DFT results

Compound & Case & Theory & Remark & Standard Gibbs energy difference (products − reactants) at 25 °C [kJ mol⁻¹] \\
\hline
aqueous conversion of [Ni(C4H5O6)(H2O)4]⁺ (octahedral, triplet, ligand bound by 1 alcohol OH and 1 carboxyl O, protonated at alcohol O, carboxyl O and coordinated alcohol O) to [Ni(C4H5O6)(H2O)5]⁺ (octahedral, triplet, ligand bound by 1 carboxyl O, protonated at alcohol O ×2 and carboxyl O) & balanced by liquid water; ligand, in any protonation state: L-tartrate & r2SCAN-D4/SMD//B3LYP-D4 with no outer waters & not checked against measurements & 4.9 \\
aqueous conversion of [Cu(HO2)(H2O)4]⁺ (square pyramidal, doublet, ligand bound by 1 O, protonated at O) to [Cu(HO2)(H2O)5]⁺ (octahedral, doublet, ligand bound by 1 O, protonated at O) & balanced by liquid water; ligand, in any protonation state: peroxide & r2SCAN-D4/SMD//B3LYP-D4 with no outer waters & not checked against measurements & 6.0 \\
the aqueous conversion of [SnCl3(OH)2(H2O)]⁻ (octahedral, singlet) to [SnCl3(OH)2]⁻ (trigonal bipyramidal, singlet) & balanced by liquid water & LC-ωPBE-D3(BJ)/SMD//B3LYP-D4 with no outer waters & not checked against measurements & -0.6 \\
aqueous conversion of [GaF2(OH)(H2O)3] (octahedral, singlet) to [GaF2(OH)(H2O)] (tetrahedral, singlet) & water gained or lost referenced to the liquid & LC-ωPBE-D3(BJ)/SMD//B3LYP-D4 with no outer waters & not checked against measurements & -15.2 \\
aqueous conversion of [Ru(C4H4O6)(H2O)4]⁺ (octahedral, doublet, ligand bound by 1 alcohol O and 1 carboxyl O, protonated at alcohol O and carboxyl O) to [Ru(C4H5O6)(OH)(H2O)4]⁺ (octahedral, doublet, ligand bound by 1 carboxyl O, protonated at alcohol O ×2 and carboxyl O) & balanced by liquid water; ligand, in any protonation state: L-tartrate & LC-ωPBE-D3(BJ)/SMD//B3LYP-D4 with no outer waters & not checked against measurements & 21.9 \\
aqueous conversion of [Mn(NO3)(OH)(H2O)4] (octahedral, sextet, ligand bound by 1 O) to [Mn(NO3)(OH)(H2O)3] (octahedral, sextet, ligand bound by 2 O) & balanced by liquid water; ligand, in any protonation state: nitrate & LC-ωPBE-D3(BJ)/SMD//B3LYP-D4 with no outer waters & not checked against measurements & -9.3 \\
the aqueous conversion of [Co(C2H3N3)(OH)(H2O)4]²⁺ (octahedral, singlet, ligand bound by 1 ring N, protonated at ring N) to [Co(C2H3N3)(OH)(H2O)4]²⁺ (octahedral, quintet, ligand bound by 1 ring N, protonated at ring N) & ligand, in any protonation state: 1,2,4-triazole & r2SCAN-D4/SMD//B3LYP-D4 with no outer waters & not checked against measurements & 22.3 \\
the aqueous conversion of [La(NH3)(OH)(H2O)7]²⁺ (tricapped trigonal prismatic, singlet) to [La(NH3)(OH)(H2O)5]²⁺ (pentagonal bipyramidal, singlet) & balanced by liquid water & r2SCAN-D4/SMD//B3LYP-D4 with no outer waters & not checked against measurements & -0.7 \\
aqueous conversion of [Hg(NH3)3(H2O)2]²⁺ (trigonal bipyramidal, singlet) to [Hg(NH3)3(H2O)]²⁺ (tetrahedral, singlet) & water gained or lost referenced to the liquid & ωB97M-V/SMD//B3LYP-D4 with no outer waters & not checked against measurements & -5.1 \\
the aqueous conversion of [Ga(HO2)2(H2O)4]⁺ (octahedral, singlet, ligand bound by 2 O, protonated at O ×2) to [Ga(HO2)2(H2O)3]⁺ (trigonal bipyramidal, singlet, ligand bound by 2 O, protonated at O ×2) & balanced by liquid water; ligand, in any protonation state: peroxide & ωB97M-V/SMD//B3LYP-D4 with no outer waters & not checked against measurements & 16.1 \\
aqueous conversion of [Ta(O2)2(OH)2(H2O)]⁻ (distorted pentagonal bipyramidal, singlet, ligand bound by 4 O) to [Ta(O2)2(OH)2(H2O)2]⁻ (dodecahedral, singlet, ligand bound by 4 O) & balanced by liquid water; ligand, in any protonation state: peroxide & LC-ωPBE-D3(BJ)/SMD//B3LYP-D4 with no outer waters & not checked against measurements & 28.0 \\
aqueous conversion of [TiO(C2F3O2)(OH)(H2O)3] (distorted octahedral, singlet, ligand bound by 1 carboxyl O) to [Ti(C2F3O2)(OH)3(H2O)2] (octahedral, singlet, ligand bound by 1 carboxyl O) & balanced by liquid water; ligand, in any protonation state: trifluoroacetate & LC-ωPBE-D3(BJ)/SMD//B3LYP-D4 with no outer waters & not checked against measurements & -6.1 \\
aqueous conversion of [Cu(C3H6NO2)(H2O)4]⁺ (octahedral, doublet, ligand bound by 1 amine N and 1 carboxyl O) to [Cu(C3H6NO2)(H2O)3]⁺ (square pyramidal, doublet, ligand bound by 1 amine N and 1 carboxyl O) & balanced by liquid water; ligand, in any protonation state: L-alaninate & PBE0-D3(BJ)/SMD//B3LYP-D4 with no outer waters & not checked against measurements & -2.1 \\
aqueous conversion of [Cu(C4H5O6)(H2O)5]⁺ (octahedral, doublet, ligand bound by 1 carboxyl O, protonated at alcohol O ×2 and carboxyl O) to [Cu(C4H5O6)(H2O)3]⁺ (octahedral, doublet, ligand bound by 1 alcohol OH and 2 carboxyl O, protonated at alcohol O, carboxyl O and coordinated alcohol O) & balanced by liquid water; ligand, in any protonation state: L-tartrate & PBE0-D3(BJ)/SMD//B3LYP-D4 with no outer waters & not checked against measurements & -2.6 \\
the aqueous conversion of [Sr(C4H4O6)(H2O)7] (capped square antiprismatic, singlet, ligand bound by 2 carboxyl O, protonated at alcohol O ×2) to [Sr(C4H4O6)(H2O)6] (dodecahedral, singlet, ligand bound by 2 carboxyl O, protonated at alcohol O ×2) & balanced by liquid water; ligand, in any protonation state: L-tartrate & ωB97M-V/SMD//B3LYP-D4 with no outer waters & not checked against measurements & -11.3 \\
aqueous conversion of [VO2(C3H2O4)(H2O)]⁻ (trigonal bipyramidal, singlet, ligand bound by 2 carboxyl O) to [VO2(C3H3O4)(OH)]⁻ (tetrahedral, singlet, ligand bound by 1 carboxyl O, protonated at carboxyl O) & balanced by liquid water; ligand, in any protonation state: malonate & ωB97M-V/SMD//B3LYP-D4 with 12 explicit outer waters and a learned potential's vibrations & not checked against measurements; unsure by about 10 kJ/mol & 38.0 \\